Computed values

crystal & symmetry & system & functional & remark & calculated electronic band gap [eV] & experiment \\
\hline
LaCu$_2$F$_6$(110) surface & C2/m & 3.7 Å thick film & DFT (PBEsol) & - & 0.18 & - \\
dinickel silicide(100) surface & P4/nmm & 8.5 Å thick film & HSE03 & - & 0.00 & bulk Ni2Si (Pnma): band gap 0 eV (metallic, no gap) \\
K$_2$TlPO$_4$ & Imm2 & - & HISS & - & 5.61 & - \\
hafnium titanate & P2/c & - & DFT (PBEsol) & doubtful: the cells may differ in a second way, such as a distortion that only some of them made, so their differences needn't come from the stated change & 3.17 & HfTiO4 (orthorhombic, Pbcn): optical gap 3.42 eV (film, annealed, indirect allowed transition, XPS Hf:Ti 0.38:0.62, optical absorption) \\